First-principles data

compound, symmetry, case, functional, remark, γ_surf [J/m²]
Rh2Pt, "Pnma, #62", "(100) surface, d_slab = 10.8 Å", r2SCAN+SOC, doubtful: it includes the strain energy of another functional's geometry, 2.4
HfAu5Zn4, P4/mmm, "(110) surface, 6.6 Å film", SevenNet-l3i5 (machine-learned potential), -, 0.8